Computed values

We ran BEEF-vdW on Sr2Mg5Si3 [#99] and found that its enthalpy of formation is -0.26 eV per atom.

We ran r²SCAN+rVV10 on In4Al3N7 [#160] (remark: doubtful: it includes the strain energy of another functional's geometry) and found that its enthalpy of formation is -0.51 eV per atom.

We ran vdW-DF2 on CdHg4S5 [I-4] and found that its enthalpy of formation is -0.18 eV per atom.

When AgAu4PbSn2 [Pmm2] is calculated with SG4, the enthalpy of formation is -0.03 eV per atom.

When PtSn4 [#152] is calculated with DFT-PBEsol, the enthalpy of formation is -0.30 eV per atom.

When Sc3Ti5N8 [#166] is calculated with PET-OMat-S (machine-learned potential), the enthalpy of formation is -1.85 eV per atom.

We ran DFT-PBEsol on Ag2TeS [#36] and found that its enthalpy of formation is 0.01 eV per atom.

When Ga5N3As2 [Cm] is calculated with DFT (r2SCAN), the enthalpy of formation is -0.33 eV per atom.

When NbCo2Al3 [#123] is calculated with RPA@r²SCAN, the enthalpy of formation is -0.45 eV per atom.

We ran mBEEF on In2Ga2Se3S [#42] (remark: doubtful: it includes the strain energy of another functional's geometry) and found that its enthalpy of formation is -0.49 eV per atom.

We ran DFT (r2SCAN) on FeCo7 [Pmmm] and found that its enthalpy of formation is -0.03 eV per atom.

We ran SOGGA on Sc6FeAl2 [#189] and found that its enthalpy of formation is -0.23 eV per atom.